[DD-PBE0 on HSE06 geometries] 4H-carborundum, complex formed by carbon on the silicon site and substitutional magnesium on the silicon site (CSi–MgSi), 4H polytype, charge 0, spin 1, on the hexagonal site of Si and the quasi-cubic site of Si, about C1 symmetry, nucleus: C with 3 Si at 1.85 Å and 1 Mg at 2.17 Å, 3.15 Å from the atom with the most spin (remark: the ground state is unsure): A_iso(¹³C) = 16.8 MHz, b(¹³C) (where A∥ = a + 2b) = 19.8 MHz, N↑ − N↓ in the atom's Voronoi cell = 0.417 electrons